Task: estimate the r2SCAN+rVV10 result for adsorbed H$_2$O$_2$ on the hydroxylated ($\bar{1}$11) surface of monoclinic ZrO$_2$, with 4.5 bridging OH groups per nm² (molecular adsorption, coverage 0.75 nm⁻²) (remark: at best metastable, as a reacted form is lower in r2SCAN+rVV10; a bond of the surface opens).
Answer: shortest bond from adsorbate O to surface Zr 2.28 Å, shortest H-bond length, O-H···O, measured from the adsorbate's H to the acceptor O 1.44 Å, largest change in oxygen-hydrogen bond length on adsorption 0.089 Å and largest change in O-O bond length on adsorption 0.001 Å